DFT results

Task: estimate the HSE06 result for YAc3Te6 (R-3c).
Answer: calculated least direct gap 1.66 eV

Q: What does PBE give for Cs2PtI2Cl4 (I4/mmm)?
A: The calculated least direct gap is 1.25 eV.

Task: estimate the HSE06 result for TlCN (R3m).
Answer: calculated least direct gap 4.96 eV

Task: estimate the HSE06 result for Ni7In2Si8O26 (P1).
Answer: calculated least direct gap 4.95 eV and density 4.83 g/cm³

Q: What does r2SCANh give for CsAuO2 (Pmma)?
A: The calculated least direct gap is 3.18 eV, the density is 5.70 g/cm³ and the energy above competing phases is 76 meV/atom.

Q: What does r2SCAN+rVV10 give for Sr2HgF6 (P-62m)?
A: The calculated least direct gap is 4.10 eV.

Q: What does HSE06 give for HfZrI4 (P21/m)?
A: The calculated least direct gap is 0.74 eV, the density is 5.91 g/cm³ and the energy above competing phases is 48 meV/atom.

Task: estimate the HSE06 result for Sc2BPS6 (P-3).
Answer: calculated least direct gap 2.50 eV

Q: What does HSE06 give for BaSi3P2Se4 (P21)?
A: The calculated least direct gap is 2.30 eV.

Q: What does HSE06 give for barium orthotitanate (I4/mmm)?
A: The calculated least direct gap is 3.48 eV.

Task: estimate the HSE06 result for Mg2SiS4 (I-42m).
Answer: calculated least direct gap 5.02 eV

Task: estimate the HSE06 result for NaCaF3 (P63/mmc).
Answer: calculated least direct gap 7.06 eV, density 2.40 g/cm³ and energy above competing phases 189 meV/atom